DFT results

Co$_{2}$Si$_{2}$Zr in #139 was studied in DFT-PBEsol, where its enthalpy of formation equals -0.89 eV atom⁻¹.
Within MACE-MPA-0 (machine-learned potential), Ag2Cd2InGa in Pm is found to have a Debye temperature from elastic constants of 111.6 K.